Calculated properties

clean Co(0001), surface Co atom (bonded to 9 Co, and to C of the adsorbate; 0.2 Å above the adsorbate-free surface's top heavy atom) beside intact adsorbed MgCp2, coverage 1.19 per nm² by r2SCAN ΔSCF on r2SCAN+rVV10 geometries (remark: its lab check passed, but had no case like this; partly dissociated, with a bond stretched by over 18%; its calibration, in a metal, may not carry over; at best metastable, as a reacted form is lower; about the mean of a spin-split line) -> Co 2p3/2 core-level binding energy relative to E_F (calibrated against one experimental peak) 778.31 eV